Calculated properties

compound, method, remark, shortest distance to an Rh atom at the transition state of the lowest-barrier hop [angstrom], "transition-state height above the clean surface's topmost atom, for the lowest-barrier hop [angstrom]", Bader charge at the saddle point of the lowest-barrier hop [e], magnitude of the adatom's Hirshfeld magnetic moment (spin only) at the easiest hop's transition state [μB]
Rh self-adatom on Rh(111) with 25 at.% Ru in the outermost layer, DFT (PBEsol), the added element's arrangement is assumed, 2.40, 1.92, 0.00, 0.00